Simulation summary

Crystal  Symmetry  Case  Method  Remark  Result
Co<sub>3</sub>Cu<sub>3</sub>Sn<sub>2</sub>  Pmmm, No. 47  uniaxially strained by +2% along [010]  PBEsol  -  magnetic moment per atom 0.19 μB per atom
Sr<sub>2</sub>CoZnO<sub>2</sub>S<sub>2</sub>  P3m1, No. 156  -  PBE0  -  theoretical bandgap energy 3.75 eV
ZrTi<sub>2</sub>Pt<sub>3</sub>Si<sub>3</sub>  P3m1, No. 156  +1% biaxial strain parallel to (0001)  PBEsol  -  harmonic mean of the directional hole effective masses 0.661 m0; energy difference ΔE with respect to the unstrained lattice 3.224 meV per atom; ⟨σ<sub>∥</sub>⟩ (tension positive) 3.057 GPa
ordered Cs<sub>1.5</sub>K<sub>1.5</sub>H<sub>2</sub>F  C2, No. 5  -  SevenNet-0 (machine-learned potential)  -  volume per atom 26.9 Å3/atom
V<sub>2</sub>CrS<sub>4</sub>Se<sub>2</sub>  P3m1, No. 156  +0.75% biaxial strain parallel to (0001)  HSE06  doubtful: the run may have ended in a false, metastable or unconverged electronic or spin state  magnetic moment per atom 0.22 μB per atom
Rb<sub>2</sub>SI<sub>4</sub>  I4/mmm, No. 139  same cell size and shape as Rb<sub>2</sub>SBr<sub>4</sub>  r²SCAN  -  harmonic mean of the directional hole effective masses 0.561 m0
Hf<sub>3</sub>Zr<sub>2</sub>VN<sub>6</sub>  P3m1, No. 156  +1% biaxial strain parallel to (0001)  PBEsol+DMFT  -  maximum long-time d-shell magnetic moment in the paramagnetic phase 1.036 μB; largest instantaneous d-electron local moment 1.979 μB; quasiparticle mass enhancement factor m*/m<sub>b</sub> 1.621
WNi<sub>7</sub>  I4/mmm, No. 139  -  r²SCAN  -  E<sub>f</sub> 0.02 eV per atom
KAlSe2O8  P-3m1  at 8 GPa  r²SCAN  -  unit-cell parameter a 5.162 Å; unit cell dimension c 6.573 Å; mass density 3.854 g/cm³; mean nearest-neighbour (NN) spacing 1.723 Å; average K-site bond length (12 nearest neighbors) 2.792 Å
rosiaite-type lead metaantimonate  -  -4.5% biaxial strain parallel to (0001)  LDA  -  harmonic mean of the directional hole effective masses 0.594 m0; energy difference ΔE with respect to the unstrained lattice 53.32 meV per atom; ⟨σ<sub>∥</sub>⟩ (tension positive) -13.66 GPa
Hf<sub>5</sub>AgIn<sub>4</sub>  P4/mmm, No. 123  -  PET-OMat-S (machine-learned potential)  -  incompressibility 98 GPa
LiMgPtBi  F-43m  -  r²SCAN  -  density of states N(E) averaged over approximately E<sub>F</sub> ± 0.2 eV 0.166 states/eV per atom; average Fermi velocity 7.023 10⁵ m/s; G<sub>H</sub> 20.65 GPa; E<sub>VRH</sub> 57.19 GPa; second-order elastic constant C<sub>11</sub> 95.85 GPa; second-order elastic constant C<sub>12</sub> 75.84 GPa
Cu<sub>6</sub>Sn  R-3m, No. 166  +2.25% biaxial strain parallel to (10-10)  PBEsol  -  density of states N(E) averaged over approximately E<sub>F</sub> ± 0.2 eV 0.299 states/eV per atom; energy difference ΔE with respect to the unstrained lattice 2.958 meV per atom; ⟨σ<sub>∥</sub>⟩ (tension positive) 1.600 GPa
MnFe<sub>2</sub>Ga<sub>3</sub>  Cmmm, No. 65  -  PBEsol  -  unit-cell parameter a 3.722 Å; lattice constant b 11.17 Å; unit cell dimension c 3.628 Å; mass density 8.271 g/cm³; mean nearest-neighbour (NN) spacing 2.583 Å
Ru<sub>5</sub>Co<sub>2</sub>  C2/m, No. 12  parallel (FM) spin order  LDA  -  density of states N(E) averaged over approximately E<sub>F</sub> ± 0.4 eV 1.173 states/eV per atom; spin polarisation near the Fermi level -13.76 %; largest atomic spin magnetic moment 1.404 μB
C<sub>10</sub>H<sub>10</sub>I<sub>4</sub>N<sub>2</sub>Pt  C2/m, No. 12  -  rVV10  -  volume per atom 14.5 Å3/atom
Rb<sub>2</sub>Pb<sub>3</sub>Te<sub>5</sub>  C2/m, No. 12  -  HSE06  -  E<sub>f</sub> -0.58 eV per atom
Hf<sub>2</sub>InSi<sub>2</sub>  Immm, No. 71  -  PBEsol  -  E<sub>f</sub> -0.47 eV per atom
Ba2PtFeZn6  Fm-3m  at 4 GPa  r²SCAN  -  theoretical bandgap energy 0.00 eV
GaBN2  P-4m2  -  MACE-MPA-0 (machine-learned potential)  -  wavenumber of the lowest-lying optical phonon at the Brillouin zone centre (negative if imaginary) 317.0 cm-1
SrCuIn<sub>3</sub>  I4mm, No. 107  -  SevenNet-0 (machine-learned potential)  -  incompressibility 41 GPa
MgGa<sub>2</sub>GeO<sub>6</sub>  R3, No. 146  -  PBEsol  -  volume per atom 9.7 Å3/atom
NaCuBrI  P3m1  -  PBEsol  -  wavenumber of the lowest-lying optical phonon at the Brillouin zone centre (negative if imaginary) 29.89 cm-1
Cu<sub>2</sub>CrGeSe<sub>4</sub>  I-42m, No. 121  +3% (001) biaxial strain, out-of-plane dimension fixed  PBEsol  -  mean nearest-neighbour (NN) spacing 2.450 Å; shortest Se–X distance (X in the first shell) 2.434 Å; d<sub>max</sub> from Se to its first coordination shell 2.522 Å